DFT results

crystal & space group & system & theory & remark & result \\
\hline
S4 Te2 W3 & No. 8 & sheet, number of layers: 1 & r²SCAN+D3(BJ) & - & cleavage energy 0.48 J/m² \\
As2 Hf1 P2 Ti3 (11-20) surface & No. 156 & film 7.1 angstroms in thickness & r2SCAN meta-GGA & - & surface energy 1.70 J/m² \\
La5 P4 Sb1 & No. 12 & neutral lanthanum vacancy defect (next to 5 P and 1 Sb), pure-element reservoirs, 30-atom supercell & r2SCAN meta-GGA & - & formation energy 7.32 eV \\
Ag1 Ba1 Ca1 Pd1 & No. 5 & - & HISS & - & density of states within about 0.4 eV of the Fermi level 0.408 states/eV per atom \\
tetragonal scheelite BiVO4 & - & silver substitutional on vanadium, 1-in-4 replacement & DFT-LDA & - & theoretical widest gap near the Fermi level 1.087 eV; theoretical gap between filled and empty levels 0.000 eV \\
Ba2GaAsP & Pmmn & neutral As interstitial, 30-atom cell & DFT-LDA & - & density of states within about 0.4 eV of the Fermi level 0.324 states/eV per atom \\
As3 Ca2 Cu4 Ge1 & No. 21 & lead substitutional on arsenic (4-fold site), 1-in-9 replacement & DFT (PBEsol) & - & density of states within about 0.4 eV of the Fermi level 0.264 states/eV per atom \\
Cd5 S3 Se2 & No. 71 & chlorine substitutional on sulfur (site 1 of 2), 1-in-9 replacement & DFT (PBEsol) & doubtful: it relaxed to a cell whose proportions differ from the given one's by over 8% & density of states within about 0.4 eV of the Fermi level 0.075 states/eV per atom \\
As2 O6 Sr1 (10-11) surface & No. 193 & film 3.9 angstroms in thickness & DFT (PBEsol) & - & surface energy 0.70 J/m² \\
Cd3ZnS2Te2 & P3m1 & neutral Cd vacancy (site 3 of 3), 32-atom cell & r2SCAN meta-GGA & doubtful & net spin moment of the cell 0.221 μB; largest spin moment on one atom 0.055 μB \\
NbPtS4 & P-3m1 & - & optB88-vdW & - & density of states within about 0.4 eV of the Fermi level 0.319 states/eV per atom \\
Al3 As2 P1 & No. 186 & - & DFT (PBEsol) & - & formation energy -0.47 eV per atom \\
Cl1 I2 In1 Pb1 & - & tellurium substitutional on iodine in a sheet, Te doping level: 25% & DFT-LDA & doubtful & net spin moment of the cell 0.085 μB; largest spin moment on one atom 0.019 μB \\
Pb4 S1 Te3 & No. 2 & - & GFN1-xTB (tight binding) & - & volume 28.0 Å³ per atom \\
Be1 Hg3 S4 & No. 1 & - & DFT-LDA & - & theoretical gap between filled and empty levels 0.046 eV \\
Au3 Rh2 Y3 (10-10) surface & No. 189 & film 18.5 angstroms in thickness & HISS & - & work function 3.35 eV \\
P3 Y2 Zr1 (100) surface & No. 139 & film 3.9 angstroms in thickness & vdW-DF3-opt1 & - & work function 3.53 eV \\
CaRu2CP & Cmcm & (100) surface, 7.5 Å film & mBEEF & - & density of states within about 0.2 eV of the Fermi level 0.500 states/eV per atom \\
ZrSn4S10 & C2/m & sheet, 2 layers & r²SCAN+D3(BJ) & - & mean distance to the nearest neighbour 2.564 Å; height between the outermost atoms 8.963 Å; mean spacing of the layers 5.958 Å \\
wurtz-kesterite Li2CoSnS4 & - & - & r2SCAN meta-GGA & - & lattice constant a 6.369 Å; lattice constant b 6.708 Å; lattice constant c 10.18 Å \\
Cs2 H6 Si1 (110) surface & No. 225 & film 8.9 angstroms in thickness & HSE06 hybrid DFT & - & ionization potential 4.87 eV \\
Au1 Ge1 Zn1 (110) surface & No. 216 & film 4.3 angstroms in thickness & DFT (PBEsol) & - & work function 4.64 eV \\
CaPtGe & P21/c & - & DFT (PBEsol) & - & theoretical band gap 0.00 eV \\
La4 Se5 Sr1 (110) surface & No. 139 & film 6.0 angstroms in thickness & DFT (PBEsol) & - & surface energy 0.54 J/m² \\